{"formula": "Sn(NMe2)4 adsorbed on dried amorphous SiO2, with strained, exposed Si and 1.4 free OH per nm²", "case": "undissociated, 0.69 molecules/nm²", "xc": "r2SCAN+rVV10", "remark": "one small patch, and a learned potential made the glass; the surface is metastable, as it has a lower form", "deformation energy of the surface [eV]": 3.30, "deformation energy of the adsorbate [eV]": 1.64, "interaction energy of the deformed adsorbate and surface [eV]": -8.34, "nonlocal dispersion term of the adsorption energy [eV]": -0.74}